DFT results

Formula	System	Theory	Remark	log10 of the forward rate constant in s⁻¹ at 200 °C	log10 of the forward rate constant in s⁻¹ at 300 °C	log10 of the forward rate constant in s⁻¹ at 400 °C
bond-breaking step MoCl₅* → MoCl₄* + Cl* on silicon-precovered molybdenum (110), 10.7 Si nm⁻²	simulation cell of 1.12 nm² in the surface plane	harmonic transition-state theory on r²SCAN+rVV10//rev-vdW-DF2	the same calculation in rev-vdW-DF2 missed its lab check on clean surfaces' barriers; an adsorbed state may be short-lived; it may split as it lands; no saddle, as the path falls straight to the products; may be too fast, as any rise to the separated fragments isn't counted	8.4	9.1	9.6